Computed values

Formula; System; Functional; Remark; Result
2×2 adatom structure of clean Ge(111); "reaction GaCl3(g) → GaCl2* + Cl* (dissociative adsorption; GaCl2 goes to the Ge rest atom and Cl to the Ge adatom) at an adatom and the nearest rest atom (bare Ge and bare Ge), periodic surface cell, 1.66 nm²"; rev-vdW-DF2//r2SCAN+rVV10; not checked against measurements; "adsorption energy prior to reaction, negative for binding -1.62 eV; energy change on going from the separated reactants to the product -1.27 eV"
Si(100)-(2×1), with one H on each dimer atom; reaction Si-H* + SiH2(NHtBu)2 → Si-NHtBu* + SiH3(NHtBu) (ligand's swap with surface hydrogen), 1.18 nm² cell; HSE06-D3(BJ)//r2SCAN+rVV10; not checked against measurements; "adsorption energy prior to reaction (negative values indicate binding) -0.71 eV; energy of the separated products relative to the separated reactants 0.00 eV; ΔE (separated reactants → adsorbed products, before desorption) -0.50 eV; gaseous product desorption energy 0.50 eV"
(101) face of α-cristobalite (SiO2) bearing 4.9 single silanols (≡Si–OH) per square nanometre; "reaction B-O-H* + TiCl4 → B-O-TiCl3* + HCl (next cycle's ligand exchange; following O-H* + BCl3 → O-BCl2* + HCl and then O-BCl2* + H2O → O-BCl(OH)* + HCl and then O-BCl(OH)* + H2O → O-B(OH)2* + HCl; the grafted B is bonded to one O of the surface), slab area 1.63 nm² per cell"; HSE06-D3(BJ)//r2SCAN+rVV10; not checked against measurements; "adsorption energy prior to reaction (negative values indicate binding) -0.71 eV; energy of the separated products relative to the separated reactants 0.18 eV; reaction energy from separated reactants to separated products at the most favorable site found -0.11 eV; ΔE (separated reactants → adsorbed products, before desorption) -0.14 eV; gaseous product desorption energy 0.32 eV"
β-Si3N4(0001) with 6.0 F and 6.0 NH per nm²; etch step (*N)2(*NH)SiF + COF2(g) → (*N)2SiF2 + *NH(COF) (COF2 breaking the Si-N back bond (to *NH)), 1.50 nm² cell; r2SCAN+rVV10; not checked against measurements; "pre-reaction adsorption energy (negative = favorable) -0.38 eV; E_rxn (product minus isolated reactants) 1.54 eV; ΔE_rxn (separated reactants → product, best site found) 0.61 eV"